DFT results

A neutral Mn vacancy in CeCr4Mn3O12 (Im-3) (40-atom cell, from the pure elements) was studied in r²SCAN (remark: not the ground state; doubtful: it includes the strain energy of another functional's geometry), where its E$_{f}$ equals 4.36 eV.

A neutral Ti vacancy in Cu4TiTe4 (I-42m) (36-atom cell, from the pure elements) was studied in r²SCAN, where its E$_{f}$ equals 3.19 eV.

Within r2SCAN+rVV10, neutral tin on the nickel site (next to 6 Sn and 3 Y) in YNiSn (P31m) (27-atom simulation cell, with respect to the elemental phases) is found to have an E$_{f}$ of 2.27 eV.

A neutral C interstitial in CaCo3B2 (P6/mmm) (36-atom cell, from the pure elements) was studied in GGA-PBEsol, where its E$_{f}$ equals 1.73 eV.

Within BEEF-vdW, a neutral missing platinum atom in VPt$_{2}$Pd$_{6}$ (Fmmm) (27-atom simulation cell, with respect to the elemental phases) (remark: doubtful: it includes the strain energy of another functional's geometry) is found to have an E$_{f}$ of 0.93 eV.

A neutral missing aluminum atom (site 1 of 3) in MoRu$_{4}$Al$_{3}$ (P4/mmm) (32-atom simulation cell, with respect to the elemental phases) was studied in GGA-PBEsol, where its E$_{f}$ equals 4.16 eV.

A neutral Zn interstitial in Ca3ZnAl3Sn2 (P31m) (27-atom cell, from the pure elements) was studied in AM05 (remark: doubtful: it includes the strain energy of another functional's geometry), where its E$_{f}$ equals 1.39 eV.

Within SevenNet-0 (machine-learned potential), neutral interstitial fluorine in MgZn$_{2}$Te$_{3}$ (I$\bar{4}$m2) (30-atom simulation cell, with respect to the elemental phases) is found to have an E$_{f}$ of -3.31 eV.

Within GGA-PBEsol, a neutral Co-on-Ni antisite in Co4NiCu (P-6) (36-atom cell, from the pure elements) is found to have an E$_{f}$ of -0.04 eV.

Within DFT-LDA, neutral interstitial aluminum in Zr$_{3}$AlO (Cmcm) (30-atom simulation cell, with respect to the elemental phases) (remark: doubtful: it includes the strain energy of another functional's geometry) is found to have an E$_{f}$ of 2.46 eV.

A neutral missing tin atom (site 4 of 4) in Au$_{3}$Cu$_{5}$Sn$_{8}$ (P$\bar{3}$m1) (48-atom simulation cell, with respect to the elemental phases) was studied in GGA-PBEsol, where its E$_{f}$ equals 1.53 eV.

A neutral Ir vacancy (next to 6 Ca and 3 Sn) in CaIrSn (P31m) (27-atom cell, from the pure elements) was studied in rev-vdW-DF2 (remark: doubtful: it includes the strain energy of another functional's geometry), where its E$_{f}$ equals 0.23 eV.

A neutral missing magnesium atom in Mg$_{3}$PtPd$_{2}$Zn$_{3}$ (P$\bar{6}$2m) (27-atom simulation cell, with respect to the elemental phases) was studied in GGA-PBEsol (remark: doubtful), where its E$_{f}$ equals 1.37 eV.

A neutral missing lanthanum atom (16-fold site) in LaPtNi$_{2}$ (C2/m) (36-atom simulation cell, with respect to the elemental phases) was studied in r²SCAN, where its E$_{f}$ equals 1.86 eV.

Neutral interstitial iodine in Cs$_{3}$MnI$_{5}$ (I4/mcm) (36-atom simulation cell, with respect to the elemental phases) was studied in HSE (remark: doubtful: it includes the strain energy of another functional's geometry), where its E$_{f}$ equals 0.89 eV.

Neutral copper on the cobalt site in CoNi$_{3}$Cu$_{4}$ (P4mm) (32-atom simulation cell, with respect to the elemental phases) was studied in r²SCAN, where its E$_{f}$ equals 0.00 eV.

A neutral C-on-Ge antisite (next to 3 Ge and 1 Si) in Ge3Si2C (P3m1) (24-atom cell, from the pure elements) was studied in PET-OMAD-S (machine-learned potential), where its E$_{f}$ equals 0.72 eV.

A neutral Mn interstitial in CsLiMnTe2 (I-4m2) (45-atom cell, from the pure elements) was studied in AM05 (remark: not the ground state; doubtful: it includes the strain energy of another functional's geometry), where its E$_{f}$ equals 2.49 eV.

Within r2SCAN+D3(BJ), a neutral missing indium atom (site 2 of 3) in In$_{3}$GaAlSb$_{5}$ (Imm2) (30-atom simulation cell, with respect to the elemental phases) is found to have an E$_{f}$ of 2.80 eV.

Within HSE, a neutral missing oxygen atom (site 2 of 2) in Rh$_{2}$MoO$_{6}$ (P4$_{2}$/mnm) (36-atom simulation cell, with respect to the elemental phases) (remark: doubtful: it includes the strain energy of another functional's geometry) is found to have an E$_{f}$ of 3.12 eV.

Neutral interstitial oxygen in Ca$_{3}$Cu$_{2}$O$_{5}$ (Immm) (50-atom simulation cell, with respect to the elemental phases) was studied in r2SCAN-L (remark: doubtful: it includes the strain energy of another functional's geometry), where its E$_{f}$ equals 0.37 eV.

Within PET-OMat-S (machine-learned potential), neutral interstitial antimony in CaHfAg$_{2}$Sb$_{4}$ (P4mm) (32-atom simulation cell, with respect to the elemental phases) is found to have an E$_{f}$ of 2.60 eV.

Within HSE, a neutral Mg interstitial in Mg3Si2 (P4/mbm) (40-atom cell, Si-rich) (remark: doubtful: it includes the strain energy of another functional's geometry) is found to have an E$_{f}$ of 1.83 eV.

Within HSE, a neutral Au interstitial in CoAuIn3 (P3m1) (30-atom cell, from the pure elements) (remark: doubtful: it includes the strain energy of another functional's geometry) is found to have an E$_{f}$ of 1.15 eV.